Computed values

crystal  space group  system  functional  density of states within about 0.4 eV of the Fermi energy [states/eV per atom]
Cr3Si (trichromium silicide)  No. 223  Hf substituting for Cr (HfCr), on 1 of 24 sublattice sites  r2SCAN+rVV10  0.628
Sc8Ta  No. 139  -  HSE12s  1.036
PtSTe  No. 12  neutral Pt antisite on the Te site (PtTe), calculated in a cell of 36 atoms  r2SCAN+rVV10  0.238
Si2Te3 (disilicon tritelluride)  No. 162  -  rev-vdW-DF2  0.308
HfNb3CN2  C2  -  SG4  0.410
SrPd2GaSi  No. 129  In substituting for Si (InSi), on 1 of 8 sublattice sites  r2SCAN+rVV10+SOC  0.491
Ta2Nb4As3P3  Imm2  neutral As vacancy (site 1 of 3), 48-atom cell  PBEsol  0.316
Mg2Ir5B2As  P4/mbm  -  PBEsol  0.250